Calculated properties

[r2SCAN+rVV10] ordered CoSeBr0.5Cl0.5 [P-1, no. 2] (remark: doubtful): conduction-band effective mass = 0.70 mₑ
[PBEsol] MgScZr2 [Pmm2, no. 25], neutral magnesium-on-zirconium antisite (next to 4 Mg, 2 Sc and 6 Zr), 32-atom cell: DOS near E_F (about ±0.4 eV) = 1.118 states/eV per atom